Q: What does r2SCAN+rVV10//rev-vdW-DF2 give for RhCl(PF3)2 adsorbed on Rh(111) precovered with 10.2 O per nm² (1.57 nm² cell) (remark: the same calculation in rev-vdW-DF2 missed its lab check on clean surfaces; the slab's lower magnetic state isn't used)?
A: The adsorption energy, with more negative values meaning stronger binding is -2.92 eV.

Task: estimate the optB88-vdW//rev-vdW-DF2 result for CH3 adsorbed on CO-precovered Mo(110) with 12.5 CO per nm² (supercell area of 1.12 nm²) (remark: the same calculation in rev-vdW-DF2 missed its lab check on clean surfaces).
Answer: adsorption energy, with more negative values meaning stronger binding -1.21 eV and change in E_ads with respect to the pristine surface (positive = less strongly bound) 1.37 eV

Q: What does RPBE//rev-vdW-DF2 give for RuF5 adsorbed on Ru(0001) precovered with 11.8 F per nm² (1.02 nm² cell) (remark: the same calculation in rev-vdW-DF2 missed its lab check on clean surfaces; an adsorbed state may be short-lived)?
A: The adsorption energy, with more negative values meaning stronger binding is 2.45 eV and the change in E_ads with respect to the pristine surface (positive = less strongly bound) is 5.27 eV.